fluorine-doped Ga₂O₃ in the α (R-3c) phase (F on 4.17% of O sites, 2.6×10²¹ F atoms per cm³) (non-SOC calculation, ordered array of neutral impurities, host at its undoped r2SCAN lattice constants) was studied in TASK on r²SCAN geometries (remark: not checked against measurements), where its E_F − E_CBM of the pure host at equal electron concentration with a homogeneous compensating background charge equals 1.740 eV.

Within r²SCAN molecular dynamics, a recoiling N atom in BN (space group F-43m) (bonded to 4 B, 184-atom cell at 0 K, kicked about 3° off [111], 68° from pointing at a bonded neighbour, on a line that passes 0.2 Å from the B atom 4.7 Å ahead, one trajectory after a recoil of 32.6 eV) is found to have a potential energy increase ΔU with respect to the ideal lattice after 2.66 fs of 4.07 eV, a potential energy increase ΔU with respect to the ideal lattice after 3.74 fs of 7.10 eV, a potential energy increase ΔU with respect to the ideal lattice after 5.44 fs of 12.72 eV, a potential energy increase ΔU with respect to the ideal lattice after 8.01 fs of 20.79 eV, a potential energy increase ΔU with respect to the ideal lattice after 12.44 fs of 24.32 eV and a potential energy increase ΔU with respect to the ideal lattice after 18.43 fs of 23.21 eV.

the ligand redistribution InCl₃(g) + SiH(CH₃)₃(g) → InHCl₂(g) + SiCl(CH₃)₃(g) was studied in transition-state theory with Eckart tunneling on CCSD(T)//ωB97X-D3(BJ) (remark: not checked against measurements; its basis overbinds saddles with such heavy atoms, so the barrier is probably too low), where its log10(k_∞/cm³ molecule⁻¹ s⁻¹) at 100 °C equals -21.8, its log10(k_∞/cm³ molecule⁻¹ s⁻¹) at 200 °C equals -20.3, its log10(k_∞/cm³ molecule⁻¹ s⁻¹) at 300 °C equals -19.3 and its log10(k_∞/cm³ molecule⁻¹ s⁻¹) at 400 °C equals -18.5.

Within r²SCAN ΔSCF on r²SCAN+rVV10 geometries, a Si atom (in C6H18N3Si; bonded to 3 N, and to N of the surface) of the adsorbed product of the step N-H* + SiH(NMe2)3 → N-Si(NMe2)3* + H2 on β-Si₃N₄(0001) termination carrying 6.0 NH₂ + 6.0 NH per nm² (coverage = 0.67/nm2) (remark: not checked against measurements; the product may have lower forms) is found to have a ΔBE(Si 2p3/2) relative to Si bonded to H and 3 N in gas-phase SiH(NMe2)3 of -0.91 eV, an initial-state part of the Si 2p3/2 shift (relative to Si bonded to H and 3 N in gaseous SiH(NMe2)3) of 0.04 eV and a final-state (screening) part of the Si 2p3/2 shift (relative to Si bonded to H and 3 N in gaseous SiH(NMe2)3) of -0.95 eV.

Within r²SCAN on HSE06 geometries, the H–Y complex (Hᵢ–Y_{La}) in hexagonal lanthanum(III) oxide (space group No. 164) (charge 0, spin 1/2, about Cs symmetry, nucleus: La with 7 O at 2.36 to 2.76 Å, 4.81 Å from the atom with the most spin, mean of 2 alike) (remark: this charge is never the stable one; the isotropic part lacks core polarization) is found to have an A_iso(¹³⁹La) of 27.8 MHz and a ¹³⁹La dipolar hyperfine term A_dip (A∥ = A_iso + 2A_dip) of 4.13 MHz.

A substitutional Re impurity at the Mg site in ordered Mg₀.₂₅Zn₀.₇₅Se (space group No. 215) (ordered structure, atoms exchanged with the bulk elements) was studied in rev-vdW-DF2 with HSE06 band edges (remark: not checked against measurements), where its defect formation energy at mid-gap equals 5.36 eV and its thermodynamically stable charge state at E_F = E_VBM + E_g/2 equals 1 e.

The band of the rock of CH3 bonded to Al (the higher in wavenumber of 2 such; 2 modes per cell) at the reacting site after the step O-SiMe3* + AlMe3 → O-AlMe2* + SiMe4 (earlier: SiMe3(NMe2) binds at O-H and loses NMe2 as HNMe2) on hydroxylated α-Al2O3(0001), with 15.3 bridging OH per nm² (1.4 nm² cell) was studied in GGA-PBEsol (remark: not checked against measurements; the product may have lower forms; rough, from few k-points), where its infrared intensity per cell, sum of the two in-plane polarizations equals 410 km/mol.

Within HSE, O vacancy with added F near the amorphous Al₂O₃/amorphous SiO₂ interface (d_int = 0.5 Å (in a-SiO₂, from interface #1)) (remark: one site in one model; includes a wider rearrangement of the stack; not checked against measurements) is found to have a binding energy of F relative to a free F atom (positive if bound), charge state +1 before and after binding of 7.21 eV, an energy required to remove the F atom to a free atom, with the Fermi level at midgap of amorphous Al₂O₃ of 5.94 eV and an energy required to remove the F atom to a free atom, with the Fermi level at the CBM of amorphous Al₂O₃ of 5.64 eV.

Si on Ga's site next to a vacancy of Ga in wurtzite GaN (space group P63mc) (net spin 1 μB at charge -1 and 0 μB at charge -2) was studied in HISS (remark: such barriers missed their lab check, and real ones can be far lower), where its classical electron-capture energy barrier from the crossing of the configuration-coordinate curves, initial charge -1 equals 0.33 eV, its Marcus-theory energy barrier to electron capture, initial charge -1 equals 0.36 eV and its Marcus barrier for hole capture in charge state -2 equals 0.87 eV.

The O–Ge complex (O_{C}–Ge_{Si}) in 4H-silicon carbide (4H polytype, charge +1, spin 1/2, on the hexagonal site of C and the quasi-cubic site of Si, about Cs symmetry, nucleus: Si with 4 C at 1.87 to 1.89 Å, 2.96 Å from the atom with the most spin, mean of 2 alike) was studied in HSE (remark: the isotropic part lacks core polarization), where its isotropic ²⁹Si hyperfine parameter A_iso equals -33.5 MHz and its anisotropic ²⁹Si hyperfine constant b (A∥ = a + 2b) equals -1.84 MHz.

An O atom (bonded to W, and to Ir of the surface) of intact adsorbed WOCl4 on bare Ir(111) (coverage 0.98 per nm²) was studied in r²SCAN ΔSCF on r²SCAN+rVV10 geometries (remark: its lab check passed, but had no case like this; partly dissociated, with a bond stretched by over 18%; at best metastable, as a reacted form is lower), where its O 1s BE (vs. E_F, one-point calibration to experiment) equals 530.23 eV.

An O atom (bonded to 1 In, 1 Ga and 1 Zn; 3.31 Å from the defect) at an O vacancy holding one H (charge +1; as H on metal; the missing O was bonded to 1 In, 1 Ga and 1 Zn; nearest metals Ga at 1.9 Å, In at 2.2 Å, Zn at 2.2 Å, Ga at 3.4 Å and Ga at 3.6 Å) in amorphous In-Ga-Zn-O (In:Ga:Zn = 1:4:1) was studied in r²SCAN (remark: such values missed their lab check; a learned potential made the glass), where its C_Q(¹⁷O) equals 6.05 MHz and its quadrupolar asymmetry equals 0.18.

Within PBEsol on rescaled r²SCAN geometries, Br at a vacancy trap on the Ti sublattice of titanium monosilicide (space group No. 62) (nearest neighbours of Br: 4 Si, 4 Ti, off-lattice Si, with vacancy formation, Br from the Br₂ molecule, extracted Ti to elemental Ti) (remark: not checked against measurements) is found to have a solution energy E_sol excluding zero-point energy of 4.67 eV and a dissolution energy with r2SCAN zero-point correction of 4.69 eV.

Within HSE06 on r²SCAN geometries, an O atom (bonded to 1 Ga and 3 Zn; 3.25 Å from the defect) at interstitial H (charge -1; as a hydroxyl; nearest metals Ga at 2.5 Å, Zn at 2.7 Å, Ga at 2.8 Å, Zn at 2.9 Å and In at 2.9 Å) in amorphous In-Ga-Zn-O (In:Ga:Zn = 1:3:6) (remark: such values missed their lab check; a learned potential made the glass; metals trap two of the electrons, and in HSE06 such forms are almost never as stable as charge +1; includes a lasting rearrangement of the glass) is found to have a C_Q(¹⁷O) of -2.96 MHz.

The Zr–Ca complex (Zr_{Al}–Ca_{Al}) in 2H-aluminum nitride (charge +1, spin 1/2, about C1 symmetry, nucleus: N with 4 Al at 1.85 to 1.91 Å, 2.78 Å from the atom with the most spin) was studied in HSE, where its isotropic part of the nitrogen-14 hyperfine tensor equals 3.43 MHz, its dipolar hyperfine coupling T of ¹⁴N (A∥ = A_iso + 2T) equals 3.08 MHz, its ¹⁴N nuclear quadrupole coupling constant equals 0.10 MHz, its Voronoi atomic spin population ρ equals 0.053 electrons, its N_s↑ − N_s↓ in the atom's PAW sphere equals 0.002 electrons and its site-projected net spin of p character (PAW sphere) equals 0.040 electrons.

Within r²SCAN+rVV10//rev-vdW-DF2, the reaction Zn(C2H5)2(g) + 1/3 [CuI]3(g) → Cu(s) + Zn(C2H5)I(g) + 1/2 C2H4(g) + 1/2 C2H6(g) (remark: this method missed its lab check, putting depositions too far uphill) is found to have an electronic energy of reaction of -1.15 eV, a free energy of reaction, ΔG_r, at 200 °C and a partial pressure of 1 bar for each gas of -1.55 eV, a free energy of reaction, ΔG_r, at 300 °C and a partial pressure of 1 bar for each gas of -1.63 eV and a free energy of reaction, ΔG_r, at 400 °C and a partial pressure of 1 bar for each gas of -1.70 eV.